Computed values

CuPt-ordered InGaP2 [No. 160], -1% biaxial strain in the (0001) plane / PBEsol / computed smallest direct gap: 0.503 eV; vs experiment: unstrained InGaP2 (CuPt-ordered, R3m): band gap 1.8 eV (298 K, approximate, spontaneously ordered sample)
Mg4Ta2S9 [No. 165] / PBE / computed smallest direct gap: 1.023 eV